Simulation summary

Formula & Case & Method & Remark & Result \\
\hline
N in-diffusion saddle point for the mixed Si–Ti termination of Ti5Si3(0001) & the most weakly bound atom of an adsorbed layer of 4.2 N atoms/nm² (2 per cell), with the others left on the surface, between its most stable site up to 2.15 Å deep and that 2.15 to 4.3 Å deep & rev-vdW-DF2 & - & height of N above the clean surface's top atoms -2.54 Å; distance from N to the nearest Ti 1.88 Å; distance from N to the nearest other N of the layer 3.27 Å; Bader charge of N -1.46 e \\
atomic N on the Si-terminated (112) surface of tetragonal WSi2 & the most weakly bound atom of an adsorbed layer of 9.7 N atoms/nm² (8 per cell), with the others left on the surface, most stable site & rev-vdW-DF2 & the layer reconstructs the surface, and other reconstructions may be lower; metastable, as a structure with one of the layer's atoms under the surface lies lower & height of N above the clean surface's top atoms 0.36 Å; distance from N to the nearest Si 1.69 Å; distance from N to the nearest W 2.28 Å; distance from N to the nearest other N of the layer 2.63 Å; Bader charge of N -1.91 e \\
saddle-point configuration for an inward N hop at the Al-terminated Al3Ti(110) surface & 1.4 N atoms/nm², between its most stable site on the surface and that up to 2.15 Å deep & rev-vdW-DF2 & - & height of N above the clean surface's top atoms -1.98 Å; distance from N to the nearest Al 1.88 Å; distance from N to the nearest Ti 1.93 Å; Bader charge of N -2.12 e \\
N in-diffusion saddle point for the mixed Al–Rh termination of RhAl(110) & the most weakly bound atom of an adsorbed layer of 5.3 N atoms/nm² (4 per cell), with the others left on the surface, between its most stable site up to 2.15 Å deep and that 2.15 to 4.3 Å deep & rev-vdW-DF2 & - & height of N above the clean surface's top atoms -2.43 Å; distance from N to the nearest Al 1.81 Å; distance from N to the nearest Rh 2.04 Å; distance from N to the nearest other N of the layer 3.58 Å; Bader charge of N -1.57 e \\